Q: What does LC-ωPBE-D3(BJ)/SMD//B3LYP-D4 give for the aqueous cleavage of the Si-Si bond of SiH2(OH)-SiH2PH2 (a cluster model of phosphorus-doped silicon) by F⁻ (associative pathway, 3 additional explicit waters, etchant concentration 1 mol/L) (remark: this method missed its lab check)?
A: The relative Gibbs energy of the pre-reactive complex (25 °C, separated reactants as zero) is 22.4 kJ mol⁻¹, the Gibbs free energy of the first transition state (Si-F bond formation) relative to the separated reactants at 25 °C is 55.0 kJ mol⁻¹, the ΔG(INT1, adduct) at 25 °C relative to separated reactants is 37.6 kJ mol⁻¹, the free energy of the Si–Si cleavage transition state TS2 at 25 °C relative to the reactants at infinite separation is 70.3 kJ mol⁻¹, the free energy of intermediate 2, with the bond cleaved and a new group on the centre, relative to the isolated reactants at 25 °C is 65.8 kJ mol⁻¹ and the TS3 free energy referenced to the free reactants (H transfer, 25 °C) is 64.5 kJ mol⁻¹.

Task: estimate the DFT-PBEsol result for the point defect Sb_As in GaAs (electrically neutral).
Answer: shortest Sb–Ga distance around Sb (×4) 2.59 angstrom and k_stretch(Sb–Ga) for the 4 nearest Ga atoms 6.5 eV/Å²

Task: estimate the r2SCAN ΔSCF on r2SCAN+rVV10 geometries result for a Cl atom (bonded to Si of the surface) of reacted SiCl4 (split into Cl3Si (on O) and Cl (on Si)) on surface of dried amorphous SiO2, with exposed Si atoms under strain and 1.4 free OH per square nanometre (coverage 0.69 × 10¹⁴ cm⁻²) (remark: its lab check passed, but had no case like this; one small patch, and a learned potential made the glass; the surface is metastable, as it has a lower form; other products may be lower).
Answer: BE(Cl 2p3/2) relative to E_vac of the surface prior to adsorption (single-line experimental calibration) 205.98 eV

Task: estimate the ωB97X-D3(BJ) result for HCl oxidative addition at Ir(Me-amd)(CO)2 forming IrH(Me-amd)Cl(CO)2 in the gas phase (Me-amd: N,N'-dimethylacetamidinate).
Answer: Ir Hirshfeld charge (first reactant) 0.06 e, length of the reacting Cl–H bond in the second reactant 1.28 angstrom, Mayer bond order (MBO) of the reactive Cl–H bond in the second reactant 0.99 and Hirshfeld charge at the Cl center of the second reactant -0.13 e

Task: estimate the transition-state theory on rev-vdW-DF2//r2SCAN+rVV10 result for the reaction [C5H7O2]* + HfCpCl3 → Cl* + [C5H7O2]Hf(C5H5)Cl2* (HfCpCl3 = trichloro(cyclopentadienyl)hafnium) at a full inhibitor layer of acetylacetone (enol) (bound by Hacac → C5H7O2* + ½ H2; 2.7 per nm²) on bare Cu(111) surface (10 Pa gas pressure, 1.48 nm² cell) (remark: not checked against measurements; from a constrained structure, not a true saddle; the top may be a constrained point on the way into the layer; with estimated vibrations).
Answer: Arrhenius activation energy for reaction from the adsorbed state (250 °C) 0.79 eV, log10 k_fwd (k_fwd in s⁻¹, adsorbed reactant) at 250 °C 4.8 and log10 of the reactive sticking coefficient at 250 °C -8.5

Q: What does HSE06 on r2SCAN geometries give for an In atom (neighbours O at 2.00, 2.03, 2.15 and 2.20 Å; nearest metal Zn at 3.11 Å; 2.33 Å from the defect) at an O vacancy (charge +2; the missing O was bonded to 1 In, 1 Ga and 1 Zn; nearest metals In at 2.3 Å, Zn at 2.4 Å, Ga at 2.8 Å, In at 3.1 Å and Ga at 3.4 Å) in amorphous InGaZnO4 with a low mass density of 5.24 g cm⁻³ (remark: such values missed their lab check, which had only other elements; a learned potential made the glass)?
A: The ¹¹⁵In quadrupole coupling C_Q (eQV_zz/h) is 703 MHz and the ηQ is 0.56.

Task: estimate the r2SCAN-D4//ωB97X-D3(BJ) result for the gas-phase dissociative electron attachment e⁻ + Al(vinyl)Cl → AlCl⁻ + C2H3 (remark: not checked against measurements).
Answer: thermochemical onset at 0 K 1.59 eV

Task: estimate the r2SCAN+rVV10 result for a nonpolar o-phase (Pbcn) Hf0.5Zr0.5O2 (100) film with 6 layers of metal ions and vacuum on both sides (4.9 x 5.7 x 5.2 Å reference cell for hkl, interleaved Hf and Zr planes, uncovered surfaces) (remark: not checked against measurements).
Answer: surface energy (mean of both faces) 2.26 J m-2, energy with respect to the bulk monoclinic (P21/c) phase 828.5 meV per cation, bulk energy of the parent phase with respect to monoclinic P21/c bulk 131.9 meV per cation and absolute vacuum-level difference between the two surfaces 0.00 eV